compound  symmetry  system  theory  remark  result
CdZnTe2  I-42d  -  r2SCAN+rVV10  -  magnetic moment 0.0 μ_B/atom
β-P2Zn  P21/c  (2 1 0) surface  r2SCAN  -  surface energy per unit area 0.7 J/m^2
O4PdSm2  Cmce  -  r2SCAN  -  theoretical density 8.01 g/cc; energy relative to competing phases 17 meV atom⁻¹
B2 MnZn  -  (2 1 1) surface  r2SCAN  -  surface energy per unit area 1.5 J/m^2
AsInTe3  R3m  (11-20) surface  r2SCAN+rVV10  -  surface energy per unit area 0.4 J/m^2
CaY2BeO5  P21/c  -  r2SCAN  -  theoretical density 5.00 g/cc; cohesive energy 6.58 eV/atom
CaSe2Sn  R-3m  -  r2SCAN+rVV10  -  volume per atom 27 Å³/atom
Cr2Ga6Hf3  Pmmn  (1 0 1) surface  r2SCAN  -  surface energy per unit area 1.6 J/m^2
Ba4Br2Si3  P21/m  -  r2SCAN+rVV10  -  G-modulus 13 GPa; tensile modulus 34 GPa
Na2PRb  Fm-3m  (1 0 0) surface  r2SCAN+rVV10  may be polar  surface energy per unit area 0.7 J/m^2
chalcopyrite BeP2Sn  -  -  AFQMC on cohesion (with the RPA's size correction)  -  AFQMC atomization energy per atom 3.82 eV/atom; correlation fraction of the cohesive energy (E_coh^corr/E_coh) 45 %
thiospinel Co2CuS4  -  -  r2SCAN+rVV10  -  G-modulus 49 GPa; tensile modulus 130 GPa